DFT results

Q: What does ωB97M-V/C-PCM//B3LYP-D4 with no outer waters give for [Ba(H2O)9]²⁺(aq) + C10H12N2O8⁴⁻(aq) ⇌ [Ba(C10H12N2O8)(H2O)2]²⁻(aq) + 7 H2O (ligand, in any protonation state: ethylenediaminetetraacetate) (remark: the same calculation in ωB97M-V/SMD missed its lab check)?
A: The log stability constant (log₁₀ K) at 25 °C is 32.1.

Q: What does ωB97M-V/SMD//B3LYP-D4 with 12 explicit outer waters give for the reaction [Ir(H2O)6]³⁺ + C6H4N3⁻ ⇌ [Ir(C6H5N3)(OH)(H2O)4]²⁺ + H2O in aqueous solution (ligand, in any protonation state: benzotriazole) (remark: this method missed its lab check; the method's mean absolute error on like measurements is 2.5 log units)?
A: The log stability constant (log₁₀ K) at 25 °C is 14.2 and the ΔrG⦵(25 °C) is -81.2 kJ mol⁻¹.

Q: What does ωB97M-V/SMD//B3LYP-D4 with 12 explicit outer waters give for the reaction [Ce(H2O)8]³⁺ + NO3⁻ ⇌ [Ce(NO3)(H2O)7]²⁺ + H2O in aqueous solution (ligand, in any protonation state: nitrate) (remark: this method missed its lab check; the method's mean absolute error on like measurements is 2.5 log units)?
A: The log stability constant (log₁₀ K) at 25 °C is 4.7 and the ΔrG⦵(25 °C) is -26.6 kJ mol⁻¹.

Task: estimate the ωB97M-V/SMD//B3LYP-D4 with no outer waters result for the aqueous ligand exchange [Mn(H2O)6]³⁺ + C2O4²⁻ → [Mn(C2O4)(H2O)4]⁺ + 2 H2O (ligand, in any protonation state: oxalate) (remark: this method missed its lab check; the method's mean absolute error on like measurements is 9.3 log units).
Answer: log stability constant (log₁₀ K) at 25 °C 32.6 and ΔrG⦵(25 °C) -185.9 kJ mol⁻¹